* amorphous SiO2 with 4.1 OH per nm², band of the antisymmetric Si-O stretch of O bonded to two Si (one mode per cell) at the reacting site before the step O-H* + O-SiMe2(NMe2)* → (O)2SiMe2* + HNMe2 (earlier: SiMe2(NMe2)2 binds at O-H and loses NMe2 as HNMe2), 1.5 nm² cell: r2SCAN+rVV10 (remark: such values missed their lab check in r2SCAN+rVV10; one small patch, and a learned potential made the glass) harmonic normal-mode frequency 1061 1/cm
* zinc-blende GaSb, point defect O_Sb, charge +1, C3v symmetry, local vibrational mode: the 2nd highest of 3: HSE06 at r2SCAN's lattice harmonic vibrational frequency (64-site supercell, single k-point) 275 1/cm
* cubic Y2O3 in Ia-3, #206, Ge_Y-Si_Y complex, charge +2, C1 symmetry, further mode above the host's phonon bands: the highest of 3, largest on an O with 1 Ge, 2 Y and 3 O as neighbours: r2SCAN mode frequency (harmonic) 702 1/cm
* Si0.5Ge0.5(100), with OH on each dimer's Si and H on its Ge, on alternate sides of the row, band of the symmetric C-H stretch of CH3 bonded to N (6 modes per cell) at the reacting site after the step O-H* + Hf(NMe2)4 → O-Hf(NMe2)3* + HNMe2, 1.2 nm² cell: rev-vdW-DF2 (remark: one random arrangement of the alloy; the product may have lower forms) ω_harm (intensity-weighted mean) 2845 1/cm
* β-Si3N4(10-10) with 4.5 NH2 and 4.5 NH per nm², band of the bend of NH bonded to Hf and Si (one mode per cell) at the reacting site after the step N-H* + Hf(NMe2)4 → N-Hf(NMe2)3* + HNMe2, 1.3 nm² cell: PBEsol (remark: such values missed their lab check in r2SCAN+rVV10; the product may have lower forms) harmonic normal-mode frequency 996 1/cm
* 4H-SiC(0001) surface with each topmost Si atom terminated by one OH group, band of the bend of OH bonded to Si (the lower in wavenumber of 2 such; 10 modes per cell) at the reacting site before the step O-H* + HfCl4 → O-HfCl3* + HCl, computational cell 1.0 nm² in area: PBEsol (remark: an idealized termination) ω_harm (intensity-weighted mean) 994 1/cm
* bare ruthenium (0001) substrate, gain peak (mostly the C-H stretch of CH3 bonded to C; the higher in wavenumber of 2 such) in the infrared difference spectrum (after less before, reacting groups only, field normal to the surface, 20 cm-1 line width) of the step AlMe2(OiPr) → AlMe(OiPr)* + Me*, computational cell 1.0 nm² in area: r2SCAN+rVV10 (remark: such values missed their lab check in r2SCAN+rVV10; the product may have lower forms) harmonic normal-mode frequency 3043 1/cm
* amorphous InGaZnO4 surface with 6.9 OH groups per nm², band of the O-H stretch of hydrogen-bonded OH bonded to Hf and In (one mode per cell) at the reacting site before the step O-HfCl3* + H2O → O-HfCl2(OH)* + HCl (earlier: HfCl4 binds at O-H and loses Cl as HCl), computational cell 1.2 nm² in area: rev-vdW-DF2 (remark: such values missed their lab check in r2SCAN+rVV10; one small patch, and a learned potential made the glass; other bonds also changed, which the equation doesn't show) harmonic normal-mode frequency 2459 1/cm
* aminated m-HfO2(001) carrying 3.8 μ2-NH2 and 3.8 μ2-OH per nm², band of the Hf-Cl stretch of Cl bonded to Hf (the lower in wavenumber of 2 such; one mode per cell) at the reacting site after the step N-H* + HfCl4 → N-HfCl3* + HCl, computational cell 1.1 nm² in area: PBEsol (remark: such values missed their lab check in r2SCAN+rVV10; the product may have lower forms; less sure, as it couples to atoms that were held) harmonic normal-mode frequency 318 1/cm
* CuAu-type InGaAs2, Be_Ga-H_i complex, In and Ga in alternate (001) planes (the real alloy is mostly random), charge 0, Cs symmetry, local vibrational mode: the 2nd highest of 6: RPBE at r2SCAN's lattice (remark: the cell may be too small) harmonic vibrational frequency (64-site supercell, single k-point) 552 1/cm
* Ge(100)-(2×1), with one H on each dimer atom, gain peak (mostly the umbrella of CH3 bonded to C) in the infrared difference spectrum (after less before, reacting groups only, field normal to the surface, 20 cm-1 line width) of the step Ge-H* + Hf(NEtMe)4 → Ge-Hf(NEtMe)3* + HNEtMe, 1.3 nm² cell: r2SCAN+rVV10 (remark: the product may have lower forms) harmonic normal-mode frequency 1379 1/cm
* wurtzite GaN, Fe_Ga-Li_Ga complex, charge -2, Cs symmetry, local vibrational mode: the 3rd highest of 9, mainly a stretch of N-Li, in a phonon gap: PBEsol at r2SCAN's lattice (remark: its lab check passed, but had no case like this) mode frequency (harmonic) 510 1/cm
* bare molybdenum (110) substrate, band of the C-H stretch of CH3 bonded to C (the higher in wavenumber of 2 such; one mode per cell) at the reacting site before the step Et* → CH2=CH2* + H* (earlier: Et is adsorbed alone), computational cell 1.1 nm² in area: r2SCAN+rVV10 (remark: such values missed their lab check in r2SCAN+rVV10) harmonic normal-mode frequency 3041 1/cm, ν_anh (Morse estimate) 2910 1/cm, harmonic frequency of the deuterated isotopologue (D replacing H) 2207 1/cm
* Si(111), with one H on each top Si atom, band of the torsion of CH3 bonded to N (mixed with the Hf-N stretch of N bonded to two C and Hf; torsion of CH3 bonded to C; one mode per cell) at the reacting site after the step Si-H* + Hf(NEtMe)4 → Si-Hf(NEtMe)3* + HNEtMe, 1.2 nm² cell: r2SCAN+rVV10 (remark: the product may have lower forms) harmonic normal-mode frequency 310 1/cm, harmonic frequency of the deuterated isotopologue (D replacing H) 261 1/cm